Computed values

Formula & Case & Theory & Remark & Shortest Ru-Al distance (adsorbate Ru, surface Al) [Å] & Shortest C-Al distance (adsorbate C, surface Al) [Å] & Shortest O-Al distance (adsorbate O, surface Al) [Å] & Shortest Cl-Al distance (adsorbate Cl, surface Al) [Å] & Ruthenium–carbon bond length in the adsorbate [Å] & Carbon–oxygen bond length in the adsorbate [Å] \\
\hline
RuCl(CO) on Al-terminated RuAl(100) with 5.6 C atoms per nm² preadsorbed & 1.07 nm² surface supercell & rev-vdW-DF2 & the surface itself rearranges; the layer rearranges into a higher form than its reference, and a lower one may exist & 2.41 & 2.47 & 1.88 & 2.31 & 1.80 & 1.25 \\